DFT results

- gas-phase reaction HCl + Si(CH3)(OSiH3)3 → CH4 + SiCl(OSiH3)3, second reactant: a molecular model of a methyl; surface modeled: a low-k organosilicate: r²SCAN-D4//ωB97X-D3(BJ) (remark: not checked against measurements) H(TS) − H(separated reactants) at 298 K on the singlet (S = 0) surface 140.7 kJ/mol
- gaseous TiF3, name: titanium trifluoride: ωB97M-V//ωB97X-D3(BJ) energy change on structural relaxation of the cation after vertical ionization -0.43 eV, energy of the relaxed anion relative to the anion at the neutral geometry -0.09 eV
- otherwise H-covered 4H-SiC(0001) with bilayer steps, reaction AlCl3(g) → AlCl2* + Cl* (dissociative adsorption) at two neighbouring atoms of a step's edge (bare C and bare C), 2.62 nm² cell: ωB97M-V//r²SCAN+rVV10 (remark: r2SCAN+rVV10 missed its lab check on barriers; a higher saddle may lie on the way; a spin crossing wasn't calculated; the saddle covers only a later part of the step) E_a from the start of the path 0.21 eV, ΔE‡ measured from the infinitely separated reactants -2.11 eV, E_a,rev 0.07 eV
- alpha-quartz silica, Li_{i}–B_{Si} center, charge 0, C1 but nearly C2 symmetry, local vibrational mode: the highest of 4, mostly of atoms other than the defect's B, in a phonon gap: r²SCAN proportion of the vibrational mode's kinetic energy carried by an O neighbour 1.52 Å away from the B of the defect (greater share of 2 such neighbours) 0.26, mode kinetic energy fraction on O at 1.52 Å from the defect B atom (lower value of 2 such neighbors) 0.25, proportion of the vibrational mode's kinetic energy carried by an O neighbour 1.44 Å away from the B of the defect (greater share of 2 such neighbours) 0.09, squared amplitude of the normalised mass-weighted eigenvector on a nearby Si atom (highest value among 4 such atoms) 0.09, normalized kinetic energy distribution (KED) weight of the Si atom contributing 2nd most to the mode out of 4 nearby 0.09, mode kinetic energy fraction on O at 1.44 Å from the defect B atom (lower value of 2 such neighbors) 0.07
- wurtzite zinc oxide, F_{O} defect, charge +1, no free-carrier scattering, 1e20 defects/cm³: PBEsol (partly with r²SCAN force constants) + T-matrix and Boltzmann transport (remark: the same calculation in r2SCAN missed its lab check on dopants that give free carriers; the defect's scattering is probably a little low; the longest shear waves are probably too slow) average phonon-defect scattering rate at 0.5 THz due to force-constant changes only 0.0069 ns⁻¹, average phonon-defect scattering rate at 1 THz due to force-constant changes only 0.10 ns⁻¹
- Sc-substituted wurtzite GaN (16.7% of all cation sites) with neighboring c-plane cation layers filled one by one, stress-free, Ga40Sc8N48 cell, single domain: r²SCAN (remark: the same calculation in r2SCAN+rVV10 missed its lab check) piezoelectric coefficient d33 3.4 pm/V, piezoelectric coefficient d31 -1.6 pm/V, piezoelectric coefficient d15 -4.3 pm/V, film piezoelectric modulus d33,f under substrate clamping, along c 2.37 pm/V
- Al(C2H5)2* on Al-terminated θ-CuAl2(001): rev-vdW-DF2 d_min(Al–Cu), adsorbate Al to surface Cu 2.51 angstrom, shortest adsorbate-surface Al-Al bond length 2.64 angstrom, d_min(C–Al), adsorbate C to surface Al 2.29 angstrom, longest aluminum-carbon bond length in the adsorbate 2.15 angstrom, carbon–carbon bond length in the adsorbate 1.53 angstrom
- gas-phase dissociation AuMe2(PMe3) → AuMe(PMe3) + CH3: B2GP-PLYP-D3(BJ)//ωB97X-D3(BJ) (remark: not checked against measurements) bond dissociation energy at 0 K 0.16 eV
- gas-phase reaction Hf(OiPr)4 + H2O → Hf(OH)(OiPr)3 + iPrOH: ωB97M(2)//PBE0-D3(BJ) (remark: not checked against measurements; the saddle lies below the separated products; the reactants first form a complex; the barrier from the reactants' complex may be much higher) single-step enthalpy of the transition state relative to separated reactants at 298 K -13.5 kJ/mol
- loss of one O atom from adsorbed MoO2I to the Mo(110) surface, leaving MoOI* and O*, at an oxygen precoverage of 6.2 atoms per nm², 1.12 nm² cell: optB88-vdW//rev-vdW-DF2 (remark: the same calculation in rev-vdW-DF2 missed its lab check on clean surfaces' barriers; the layer rearranges into a higher form than its reference, and a lower one may exist) E_TS − E_IS, with the adsorbed reactant as initial state 0.33 eV, E_a of the reverse step, with the products adsorbed apart as the reference 0.98 eV
- rhombohedral HfO2 (111) slab model (space group R3, No. 146, 3 cation layers, no substrate), indexed on a 5.1 × 5.1 × 5.1 Å cell, bare, faces named by its polarization as cut: one-shot HSE06 on r²SCAN+rVV10 orbitals and geometries (remark: not checked against measurements; the film left that phase as it relaxed, and what it became depends on the search) surface excess energy per unit area relative to the parent crystal, averaged over both sides 1.023 J m-2, energy difference E − E_m (m: bulk monoclinic P21/c phase) 679.7 meV per cation
- elementary step CH3C(O)O* + O* → CH2C(O)O* + OH* on Ru(10-11): rev-vdW-DF2 (remark: not checked against measurements) reaction energy relative to isolated adsorbed species, without coadsorbate interactions 0.45 eV
- In-Ga-Zn oxide (amorphous, 1:3:2 metal atomic ratio), O atom (neighbours Ga at 1.89 Å (which has 4 O), Ga at 1.90 Å (4 O), Zn at 2.26 Å (5 O), In at 2.37 Å (4 O); 2.73 Å from the defect) at an O vacancy (charge +1; the missing O was bonded to 1 In and 2 Ga; nearest metals In at 2.1 Å, Ga at 2.1 Å, Ga at 2.8 Å, Ga at 3.2 Å and Ga at 3.3 Å): HSE06 on r²SCAN geometries (remark: not checked against measurements; a learned potential made the glass; it may ionize in a larger cell; this form is never the stable one in HSE06) ¹⁷O isotropic hfcc -161 MHz, smallest-magnitude principal component of the oxygen-17 hyperfine interaction -149 MHz, ¹⁷O HFC tensor principal value of intermediate magnitude -149 MHz, largest-magnitude principal component of the oxygen-17 hyperfine interaction -185 MHz
- Si(100)-(2×1), with one H on each dimer atom, reaction Si-H* + HfCp2Me2 → Si-Hf(C5H5)2Me* + CH4 (HfCp2Me2 = bis(cyclopentadienyl)dimethylhafnium), 1.18 nm² cell, gas at 10 Pa: transition-state theory on rev-vdW-DF2//r²SCAN+rVV10 (remark: not checked against measurements) E_a for desorption of the gaseous product (Arrhenius, 250 °C) 0.08 eV, common logarithm of k_des in s⁻¹ for the volatile product at 250 °C 11.8
- gas-phase ion-pair formation e⁻ + SiF3(SMe) → SiF3⁻ + SMe⁺ + e⁻: B2GP-PLYP-D3(BJ)//ωB97X-D3(BJ) (remark: not checked against measurements) thermochemical onset at 0 K 10.75 eV
- elementary step cyclo[CH(O)CHCH2CHCHCH]* + O* -> cyclo[CCH(O)CHCH2CHCH]* + OH* on the Ir(211) surface: optB88-vdW//rev-vdW-DF2 (remark: the same calculation in rev-vdW-DF2 missed its lab check) ΔE‡ from the separately adsorbed reactants 1.63 eV
- orthorhombic intermetallic Sr3In11 (Immm), r2SCAN structure, axes a < b < c: r²SCAN + Boltzmann transport with a constant mean free path (remark: this method missed its lab check; the bands' parts of the mean Hall coefficient nearly cancel, so unequal scattering could change even its sign) apparent carrier concentration from the magnitude of the mean Hall coefficient at 295 K 6.25 ×10²² cm⁻³, Hall mobility at 295 K divided by the mean free path in nm 0.472 cm2/V·s
- reactant complex of the gas-phase oxidative addition Rh(acac) + N2H4 → Rh(acac)(NH2)2, triplet; acac: acetylacetonate: ωB97X-D3(BJ) length of the N-N bond cleaved in the reaction 1.44 angstrom, Mayer bond order of the breaking N–N bond 1.06, Rh–N distance for the shorter bond formed in the reaction 2.16 angstrom, bond order from Mayer analysis of the shorter Rh–N bond formed on going from reactants to products 0.45, internuclear distance R(Rh–N) for the longer bond formed on going from reactants to products 2.97 angstrom, Mayer bond order of the longer Rh-N bond formed in the reaction 0.02
- the reaction Ti(CH3)2Cl2* → Ti(CH3)Cl2* + CH3* on Al-terminated Al3Ti(110): RPBE//rev-vdW-DF2 (remark: the saddle has no imaginary mode on a rigid slab) E_TS − E_IS, with the adsorbed reactant as initial state 0.46 eV
- amorphous InGaZnO4 (cooled at 3 K/ps), O atom (bonded to 1 In, 1 Ga and 2 Zn; 3.07 Å from the defect) at an O vacancy (charge +2; the missing O was bonded to 1 In, 1 Ga and 2 Zn; nearest metals Zn at 2.1 Å, Zn at 2.3 Å, In at 2.5 Å, Zn at 3.0 Å and Ga at 3.1 Å): r²SCAN (remark: such values missed their lab check; a learned potential made the glass; includes a lasting rearrangement of the glass) ¹⁷O NMR quadrupolar coupling parameter C_Q -1.54 MHz, asymmetry parameter of the nuclear quadrupole interaction 0.40
- gas-phase dissociative electron attachment e⁻ + MoCl2(PMe3)2 → MoCl(PMe3)2 + Cl⁻: ωB97M-V//ωB97X-D3(BJ) (remark: not checked against measurements; a ground state's spin is unsure) thermochemical onset at 0 K 1.10 eV
- vacancy-compensated Cr-doped ZrO2 in the antipolar Pbca structure, 12.5% Cr on cation sites, 3.12% V_O on O sites, stress-free, one quasi-random Zr28Cr4O62 cell: r²SCAN (remark: not checked against measurements) energy relative to the polar orthorhombic Pca2_1 phase 0.6 meV per formula unit
- the reaction Ti(NH2)Cl3* → TiCl3* + NH2* on N/Ti-terminated TiN(100): harmonic transition-state theory on r²SCAN+rVV10//rev-vdW-DF2 (remark: the same calculation in rev-vdW-DF2 missed its lab check on barriers) lg(k_fwd/s⁻¹) at 200 °C -6.0, lg(k_fwd/s⁻¹) at 300 °C -2.5, lg(k_fwd/s⁻¹) at 400 °C 0.0, log10 of the site-normalized backward rate constant in s⁻¹ at unit coverages, 300 °C 10.0
- reaction TaI5(g) + 9/2 SiH3N(CH3)2(g) → TaSi2(s) + 9/2 CH3NCH2(g) + 5/2 SiI2(g) + 9 H2(g): r²SCAN+rVV10//rev-vdW-DF2 (remark: this method missed its lab check, putting depositions too far uphill) electronic reaction energy ΔE_r 9.57 eV, Gibbs reaction energy at 200 °C, all gases at 1 bar each 1.92 eV, Gibbs reaction energy at 300 °C, all gases at 1 bar each 0.57 eV, Gibbs reaction energy at 400 °C, all gases at 1 bar each -0.80 eV